Calculated properties

sodium zirconate [C2/m, #12]
functional: r2SCAN+U, scaled to measurement
energy of Mn⁴⁺'s ²E line from r2SCAN+U: 1.91 eV

NaO$_{6}$SbSr$_{3}$ [R-3c, #167]
functional: r2SCAN+U, scaled to measurement
energy of Mn⁴⁺'s ²E line from r2SCAN+U: 1.87 eV

pyrochlore lutetium titanate, ion: Mn4+
functional: r2SCAN+U, scaled to measurement
energy of Mn⁴⁺'s ²E line from r2SCAN+U: 1.84 eV

LiInTe2O8 [C2/c], ion: Mn4+
functional: r2SCAN+U, scaled to measurement
energy of Mn⁴⁺'s ²E line from r2SCAN+U: 1.82 eV

Ba$_{3}$NaO$_{6}$Sb [R-3c, #167], ion: Mn4+
functional: r2SCAN+U, scaled to measurement
energy of Mn⁴⁺'s ²E line from r2SCAN+U: 1.83 eV